Calculated properties

Formula, Space group, System, Functional, Result
Mo2C, Pbcn, +1% biaxial strain in the (001) plane, MACE-MPA-0 (machine-learned potential), V/N 12.5 A^3/atom
cubic perovskite BaMoO₃, Pm-3m, -, DFT (PBE), electronic DOS in a window of about ±0.2 eV centered on the Fermi energy 0.395 states/eV per atom
Ti4CrAlN2, P-6m2, +0.5% uniaxial strain along [0001], MACE-MPA-0 (machine-learned potential), V/N 12.9 A^3/atom
SrAl₂Ge₂, P-3m1, -, DFT (PBE), E_form -0.39 eV atom⁻¹